Computed values

## monoclinic hafnia (P2_1/c), interstitial Cu atom neighboring Al substituting for Hf (Cu_i–Al_Hf), charge +1, spin 1/2, about C1 symmetry, nucleus: Hf with 7 O at 2.04 to 2.22 Å, 3.88 Å from the atom with the most spin
hybrid DFT (HSE06) results
remark: hardly checked against measurements for such a metal; the isotropic part lacks core polarization
¹⁷⁷Hf principal hyperfine coupling constant (smallest in magnitude): 2.34 MHz
¹⁷⁷Hf principal hyperfine coupling constant (middle by magnitude): 2.36 MHz
¹⁷⁷Hf principal hyperfine coupling constant (largest in magnitude): 4.53 MHz